formula  symmetry  system  method  remark  result
Ti3WCo2(101) surface  P4/mmm  11.5 Å slab  HSE06 hybrid DFT  -  work function 4.0 eV
Ca5TaN4F2  Amm2  point defect V(N)^{0} (4-fold site), 36-atom host supercell, chemical potentials taken from the elemental phases  HSE06 hybrid DFT  doubtful: it includes the strain energy of another functional's geometry  formation energy 2.8 eV